DFT results

Within rev-vdW-DF2, an ordered monolayer of the thiol C4H10S (R-SH → RS* + ½ H2, R = butyl) on pristine (111) facet of Rh (remark: not checked against measurements; a small difference, which magnifies errors) is found to have a differential reaction energy per molecule from 4.02 to 4.60 molecules/nm² (negative = favorable) of -1.9 eV and a differential reaction energy per molecule from 4.60 to 5.36 molecules/nm² (negative = favorable) of -1.5 eV.

The reaction OctSH → C8H17S* + H* (by C-H scission; OctSH = 1-octanethiol) on bare Mo(110) (1.54 nm² cell) was studied in optB88-vdW//r2SCAN+rVV10 (remark: not checked against measurements), where its E(adsorbed products) − E(separated reactants) equals -2.42 eV.

CNH on Ru(10-15) was studied in r2SCAN+rVV10//rev-vdW-DF2 (remark: the same calculation in rev-vdW-DF2 missed its lab check), where its formation energy taking CH₄(g), NH₃(g) and H₂(g) as reference states equals 0.43 eV.

Within DFT-r2SCAN, a-InGaZnO (In:Ga:Zn = 3:1:2) with one O atom replaced by N (charge -1, as a nitride ion, with N bonded to Zn at 1.91 Å, Zn at 1.99 Å, In at 2.17 Å, In at 2.22 Å) (remark: a learned potential made the glass) is found to have a highest harmonic frequency from a partial Hessian of the defect atoms only of 613 1/cm and a Bader effective charge of that N of -1.50 e.

the gas-phase dissociative ionization e⁻ + CH2NHMe → CH3NHCH + H⁺ + 2 e⁻ (parent molecule: methylaminomethyl radical) was studied in r2SCAN-D4//ωB97X-D3(BJ) (remark: not checked against measurements), where its thermochemical threshold at 0 K equals 16.81 eV.

The reaction Si-O + HCl → Si-Cl + H-O of one molecule with one Si-O bond in amorphous SiO2 (at one 1.62 Å bond picked as typical, with the attacked Si bonded to 4 O, and the leaving O to 2 Si at an angle of 140° to the bond, before the molecule comes) was studied in r2SCAN+rVV10 (remark: a learned potential made the glass), where its partial charge of the attacked silicon from Bader analysis equals 3.27 e and its Bader charge on the leaving O atom equals -1.63 e.

Within PBEsol + a Boltzmann size-effect model, body-centered cubic Li (Fuchs–Sondheimer p = 0, no grain-boundary scattering, averaged over orientations) (remark: not checked against measurements) is found to have a ρ(295 K) of a square wire, w = h = 5 nm of 31.7 μΩ cm, a ρ(295 K) of a square wire, w = h = 10 nm of 21.7 μΩ cm, a ρ(295 K) of a square wire, w = h = 20 nm of 16.4 μΩ cm and a ρ(295 K) of a square wire, w = h = 50 nm of 13.1 μΩ cm.

Within DFT-HSE06, Ni on Sc's site in ScAl7N8 (space group Cm) (an ordered alloy) (remark: this method missed its lab check) is found to have a highest stable charge state of 1 e and a q_min (lowest stable charge state) of -2 e.

Within transition-state theory on r2SCAN-D4//PBE0-D3(BJ), the gas-phase reaction InCl2(NHiPr) → InHCl2 + HN=CMe2 (remark: not checked against measurements) is found to have a log10 of the high-pressure-limit rate constant in s⁻¹ at 200 °C of -0.8, a log10 of the high-pressure-limit rate constant in s⁻¹ at 300 °C of 1.7 and a log10 of the high-pressure-limit rate constant in s⁻¹ at 400 °C of 3.4.

Within optB88-vdW//rev-vdW-DF2, the reaction HCHO* → CH2* + O* on Ni/Si-terminated NiSi(111) (remark: the same calculation in rev-vdW-DF2 missed its lab check) is found to have an activation barrier relative to the adsorbed reactant of 0.74 eV and an apparent activation barrier, referenced to the gas-phase reactant of -1.52 eV.

a regular Si-O bond near the interface of HfO2/SiO2 on Si0.75Ge0.25(001) strained to Si (0.5 Å into the amorphous SiO2 from interface 1, the upper (001) face of Si0.75Ge0.25 against SiO2, total charge 0, reaction: Si-O + NH3 → Si-NH2 + H-O) was studied in HISS (remark: one path at one site in one model; may include a change elsewhere in the stack; not checked against measurements), where its initial-state energy relative to the isolated neutral site and gas-phase NH₃ equals -1.82 eV and its ETS relative to neutral site + NH₃(g) equals 1.32 eV.

Within DFT-r2SCAN, C on O's site in α-Al2O3 (space group R-3c) (charge -1, 1 unpaired electron) is found to have a C off-centering distance d_off of 0.02 angstrom.

Within r2SCAN+rVV10, S substituting for Sc at the coincidence interface of Al3Sc(111) with two sheets of graphene (a single solute atom per 0.87 nm², 3:16 in-plane cell ratio, misoriented by 30°, graphene strained 1.8%/1.8%) (remark: the same calculation in r2SCAN missed its lab check; an idealized interface, with no sites tried inside the graphene) is found to have a Rice-Wang ΔW_sep per solute, solute retained on the cleaved Al₃Sc surface (< 0 embrittling) of -0.06 eV and a change in ideal work of separation per unit area on solute segregation, solute remaining on the Al₃Sc surface of -0.01 J m-2.

Within PBEsol on HSE06 geometries, C on Si's site next to a vacancy of Si in diamond cubic Si (space group Fd-3m) (charge +1, spin 1/2, about C3v symmetry, nucleus: Si with 4 Si at 2.35 to 2.36 Å, 6.16 Å from the atom with the most spin, mean of 3 alike) (remark: sensitive to the k-mesh) is found to have a Voronoi spin population of the atom of 0.009 electrons.

The carbon self-interstitial (Cᵢ) in 4H-SiC (4H polytype, charge -2, on the C site with 4 Si at 1.89 Å, atom: C with 1 C at 1.47 Å and 4 Si at 1.70 to 2.24 Å, part of the defect) was studied in PBEsol ΔSCF on r2SCAN geometries (remark: such values missed their lab check), where its C 1s core-level binding energy shift relative to the average over C sites in the perfect crystal equals -2.38 eV.

the WH₂Cl₂⁻ + Cl dissociation channel of electron attachment to an isolated WH₂Cl₃ molecule was studied in PBE0-D3(BJ)//ωB97X-D3(BJ) (remark: not checked against measurements; a structure keeps a stray imaginary mode), where its thermochemical threshold at 0 K equals 1.85 eV.

Within LAK on r2SCAN geometries, an O atom (bonded to 1 In, 2 Ga and 1 Zn; 3.63 Å from the defect) at interstitial H (charge -1; as a hydroxyl; nearest metals Zn at 2.4 Å, Ga at 2.7 Å, In at 2.8 Å, In at 2.9 Å and Zn at 3.3 Å) in amorphous-phase InGaZnO₄ (remark: such values missed their lab check; a learned potential made the glass; metals trap two of the electrons, and in HSE06 such forms are almost never as stable as charge +1; includes a lasting rearrangement of the glass) is found to have a ¹⁷O quadrupolar coupling constant C_Q of 2.31 MHz.

A Zn atom (bonded to 4 O; 2.96 Å from the defect) at interstitial H (charge -1; as H on metal; nearest metals Zn at 1.6 Å, Zn at 1.9 Å, In at 2.9 Å, Zn at 3.0 Å and Zn at 3.0 Å) in amorphous indium zinc oxide with an atomic In:Zn ratio of 1:3 was studied in DFT-r2SCAN (remark: such values missed their lab check; a learned potential made the glass; usually not the lowest form at this charge), where its ⁶⁷Zn quadrupolar coupling constant C_Q equals -22.4 MHz and its η (EFG) equals 0.75.

Within DD-PBE0, an O vacancy in amorphous Ga-Zn oxide (Ga:Zn = 1:1) (162-atom sample no. 2) (remark: a learned potential made the glass; not checked against measurements) is found to have an E_CBM − ε(+2/0), each charge state in its own ground-state site of 0.32 eV.

adsorbed MoBr₄ on β-phase Mo₂N(001) with a mixed Mo–N termination was studied in rev-vdW-DF2 (remark: this method missed its lab check on binding energies), where its harmonic-oscillator adsorption free energy at 10 Pa, 200 °C equals -4.56 eV, its harmonic-oscillator adsorption free energy at 10 Pa, 300 °C equals -4.26 eV and its harmonic-oscillator adsorption free energy at 10 Pa, 400 °C equals -3.96 eV.

Within PW6B95-D3(BJ)//ωB97X-D3(BJ), the gas-phase addition pathway from MoOF₄ + BCl₃ to Mo(BCl₂O)ClF₄ (remark: not checked against measurements) is found to have a ΔHTS (298 K, singlet, step 2 of 2, vs. separated reactants) of 35.4 kJ/mol.

Within r2SCAN+rVV10, the reaction Mo(PhEt)2 → C16H19Mo* + H* (by C-H scission; Mo(PhEt)2 = bis(ethylbenzene)molybdenum) at a full inhibitor layer of acetylacetone (enol) (bound by Hacac → C5H7O2* + ½ H2; 2.7 per nm²) on clean (110) surface of tungsten (slab cell with a surface area of 1.48 nm²) (remark: an unconfirmed saddle) is found to have a reacting C-H distance at the transition state of 1.54 angstrom, a reacting H-W distance at the transition state of 1.82 angstrom and a reacting C-W distance at the transition state of 2.47 angstrom.

MoCl5 adsorbed on a full inhibitor layer of acetic acid (bound by AcOH → C2H3O2* + ½ H2; 6.8 per nm²), less one molecule per cell, on clean (0001) surface of cobalt (slab cell with a surface area of 1.47 nm²) was studied in rev-vdW-DF2//r2SCAN+rVV10 (remark: not checked against measurements; it binds more strongly between the inhibitors; the adsorbed precursor is ionized, so this holds only at about one per cell), where its non-dissociative adsorption energy (negative if bound) equals -1.48 eV.

Within RPBE//rev-vdW-DF2, the reaction Ta(NH)Br* → Ta(HBr)N* on N-terminated ε-TaN(10-11) is found to have an activation barrier relative to the adsorbed reactant of 3.02 eV.